Task: estimate the DFT (PBEsol) result for Nb2TaHfSi8 (Imm2, #44).
Answer: mean density of states in a window of roughly ±0.4 eV centred on E_F 0.415 states/eV per atom

Task: estimate the revPBE result for AlNbTiC (P-6m2, #187) (ordered P-6m2 structure with 33% unlike-atom pairs).
Answer: mean density of states in a window of roughly ±0.4 eV centred on E_F 0.342 states/eV per atom

Q: What does DFT (PBE) give for Ni2Co3Si10 (I4/mmm, #139) ((110)-plane biaxial strain: -0.8%)?
A: The mean density of states in a window of roughly ±0.4 eV centred on E_F is 0.221 states/eV per atom, the energy difference ΔE with respect to the unstrained lattice is 1.102 meV/atom and the mean in-plane stress σ_∥ (positive = tensile) is -1.645 GPa.

Q: What does DFT (PBEsol) give for Pd3As (I-4) (-1% biaxial strain in the (001) plane)?
A: The mean density of states in a window of roughly ±0.4 eV centred on E_F is 0.424 states/eV per atom, the energy difference ΔE with respect to the unstrained lattice is 1.333 meV/atom and the mean in-plane stress σ_∥ (positive = tensile) is -1.505 GPa.

Task: estimate the DFT (PBEsol) result for HfTiOs2As2 (Amm2) (-0.5% biaxial strain in the (100) plane) (remark: doubtful: the average over energy may be far from the value at the Fermi level itself, and can even change the other way).
Answer: mean density of states in a window of roughly ±0.4 eV centred on E_F 0.548 states/eV per atom

Q: What does TPSS give for Bi3Sn2Ag3Au7 (P3m1, #156) (pressurized to 1.5 GPa)?
A: The mean density of states in a window of roughly ±0.4 eV centred on E_F is 0.350 states/eV per atom.

Q: What does DFT (PBE) give for Ti3C2Ge (P63/mmc) (-2% uniaxial strain along [1-100])?
A: The mean density of states in a window of roughly ±0.4 eV centred on E_F is 0.308 states/eV per atom.

Q: What does DFT (PBEsol) give for Ni2CoRuSi8 (P2/m, #10) (ε_biax = -3% in the (001) plane, all other strains zero)?
A: The mean density of states in a window of roughly ±0.4 eV centred on E_F is 0.224 states/eV per atom.